Simulation summary

formula & symmetry & theory & result \\
\hline
triclinic CuTi$_{3}$Sn$_{2}$(PO$_{4}$)$_{6}$ & No. 1 & r2SCAN+U & avg. Bader vol. (Cu) 9.3 Å^3; avg. Bader vol. (Ti) 6.8 Å^3; avg. Bader vol. (Sn) 24.1 Å^3; avg. Bader vol. (P) 2.8 Å^3; avg. Bader vol. (O) 15.5 Å^3 \\
orthorhombic La$_{2}$Pt$_{3}$Si & No. 25 & r2SCAN & avg. Bader vol. (La) 20.7 Å^3; avg. Bader vol. (Pt) 25.7 Å^3; avg. Bader vol. (Si) 15.8 Å^3 \\
tetragonal La$_{2}$MgIn$_{8}$ & No. 123 & r2SCAN & avg. Bader vol. (La) 24.0 Å^3; avg. Bader vol. (Mg) 6.6 Å^3; avg. Bader vol. (In) 30.3 Å^3 \\
monoclinic Yb$_{5}$Re$_{2}$O$_{12}$ & No. 12 & r2SCAN & avg. Bader vol. (Yb) 12.7 Å^3; avg. Bader vol. (Re) 9.8 Å^3; avg. Bader vol. (O) 13.3 Å^3 \\
rhombohedral FrBe$_{2}$(BO$_{3}$)F$_{2}$ & No. 155 & r2SCAN & avg. Bader vol. (Fr) 40.4 Å^3; avg. Bader vol. (Be) 1.4 Å^3; avg. Bader vol. (B) 1.7 Å^3; avg. Bader vol. (O) 15.6 Å^3; avg. Bader vol. (F) 16.6 Å^3 \\
orthorhombic Y$_{2}$Pt$_{5}$Cu$_{5}$ & No. 47 & r2SCAN & avg. Bader vol. (Y) 14.8 Å^3; avg. Bader vol. (Pt) 19.9 Å^3; avg. Bader vol. (Cu) 13.2 Å^3 \\
hexagonal Zr$_{6}$MnBi$_{2}$ & No. 189 & r2SCAN & avg. Bader vol. (Zr) 19.0 Å^3; avg. Bader vol. (Mn) 23.8 Å^3; avg. Bader vol. (Bi) 33.0 Å^3 \\
monoclinic Ba$_{5}$La & No. 8 & r2SCAN & avg. Bader vol. (Ba) 55.5 Å^3; avg. Bader vol. (La) 83.8 Å^3 \\